rhombohedral C1 Si1 (No. 160), 2D form, 2 layers thick | DFT-LDA (remark: doubtful) | valence band maximum below the vacuum level: 5.01 eV [experimental value: C1 Si1 (phase not stated): ionisation energy = 6.5 eV (approximate value)]
trigonal Ge1 I1 O6 Rb1 (No. 149), (11$\bar{2}$0) surface, film thickness 10.1 Å | DFT (r2SCAN) | valence band maximum below the vacuum level: 6.75 eV
monoclinic Pb4 S4 Se1 Sn1 (No. 8), (0 1 0) surface, film thickness 8.4 Å | DFT (r2SCAN) | valence band maximum below the vacuum level: 4.63 eV
tetragonal F4 K1 Mo1 Na1 O2 (No. 129), (1 0 0) surface, film thickness 9.0 Å | BEEF-vdW | valence band maximum below the vacuum level: 7.04 eV
monoclinic As2 Be1 (No. 14), (1 0 0) surface, film thickness 8.4 Å | DFT (PBEsol) | valence band maximum below the vacuum level: 4.98 eV
AgSCO3F3 (R-3), sheet, 1 layer | HSE06+D3(BJ) | valence band maximum below the vacuum level: 8.07 eV
rhombohedral Au1 H2 Li1 (No. 166), (11$\bar{2}$0) surface, film thickness 14.1 Å | hybrid DFT (HSE06) | valence band maximum below the vacuum level: 5.21 eV
cubic Ca1 F6 Sn1 (No. 225), (0 0 1) surface, film thickness 8.4 Å | DFT (r2SCAN) | valence band maximum below the vacuum level: 9.97 eV
monoclinic F1 Fe1 O3 Te1 (No. 14), (0 0 1) surface, film thickness 12.3 Å | hybrid DFT (HSE06) (remark: not the ground state) | valence band maximum below the vacuum level: 6.70 eV
Au1 Ba2 P1, (110) slab, ca. 8 Å thick, in the ordered crystal's own setting, outermost P sites occupied by Sb | PBEsol+D3 | valence band maximum below the vacuum level: 3.10 eV
In1 Sb6 Sc1 Se8 Te4, 2D form | DFT (PBEsol) (remark: doubtful) | valence band maximum below the vacuum level: 5.53 eV
tetragonal Bi1 Ga2 P1 (No. 122), (1 1 0) surface, film thickness 6.2 Å | hybrid DFT (HSE06) | valence band maximum below the vacuum level: 4.83 eV
tetragonal Cs3 O4 Re1 (No. 121), (1 0 0) surface, film thickness 10.1 Å | DFT (PBEsol) | valence band maximum below the vacuum level: 2.94 eV
Al1 H1 Si1 Sr1, (11$\bar{2}$0) slab, t ≈ 8 Å, outermost H atoms replaced with Br | HISS | valence band maximum below the vacuum level: 4.77 eV
rhombohedral Ag1 Sc1 Te2 (No. 160), (11$\bar{2}$0) surface, film thickness 8.4 Å | DFT (PBEsol) | valence band maximum below the vacuum level: 5.31 eV
O1 Sr1, (10$\bar{1}$1) slab, ~15 Å thick | hybrid DFT (HSE06) | valence band maximum below the vacuum level: 5.26 eV
monoclinic Hf1 O3 Pb1 (No. 11), (0 1 0) surface, film thickness 10.3 Å | hybrid DFT (HSE06) | valence band maximum below the vacuum level: 5.67 eV
SrZnO2 (Pnma), (010) surface, 6.6 Å film | DFT (PBEsol) | valence band maximum below the vacuum level: 5.03 eV
trigonal C1 F2 N2 Sr2 (No. 164), (11$\bar{2}$0) surface, film thickness 10.0 Å | GAM | valence band maximum below the vacuum level: 3.82 eV
monoclinic Br4 I2 Rb2 Ti1 (No. 12), (0 1 0) surface, film thickness 11.2 Å | hybrid DFT (HSE06) | valence band maximum below the vacuum level: 6.75 eV
tetragonal S1 Se2 Te2 Zn5 (No. 119), (1 0 0) surface, film thickness 4.1 Å | DFT (PBEsol) | valence band maximum below the vacuum level: 5.17 eV
monoclinic As3 Ga5 N1 P1 (No. 8), (0 1 0) surface, film thickness 3.8 Å | hybrid DFT (HSE06) | valence band maximum below the vacuum level: 5.98 eV
tetragonal K2 Na1 Nb1 Se4 (No. 121), (1 0 0) surface, film thickness 8.0 Å | TASK (remark: doubtful: the cells may differ in a second way, such as a distortion that only some of them made, so their differences needn't come from the stated change) | valence band maximum below the vacuum level: 6.05 eV
Ba2 H1 I1 O1, (100) slab, ca. 12 Å thick, in the ordered crystal's own setting, outermost Ba sites occupied by Sr | DFT (r2SCAN) | valence band maximum below the vacuum level: 5.17 eV